Calculated properties

With HSE06 on r²SCAN geometries, we obtain for an In atom (bonded to 5 O; 2.94 Å from the defect) at an O vacancy holding two H (charge +2; as one H on metal and a hydroxyl; the missing O was bonded to 2 Ga and 1 Zn; nearest metals Ga at 1.8 Å, Ga at 1.9 Å, Zn at 2.1 Å, Ga at 2.5 Å and Ga at 3.7 Å) in amorphous In-Ga-Zn oxide (In:Ga:Zn = 2:1:1) (remark: such values missed their lab check, which had only other elements; a learned potential made the glass) a quadrupole coupling C_Q of ¹¹⁵In of 215 MHz. With ωB97X-D3(BJ), we obtain for gaseous BMe2(NEt2)⁺ (doublet, cation of: (diethylamino)dimethylborane) a B-C distance (center to ligand) of 1.557 Å, a B-N distance of 1.507 Å, a C-B-C angle of 126 degrees, a smallest C-B-N angle of 116 degrees and a largest C-B-N angle of 118 degrees.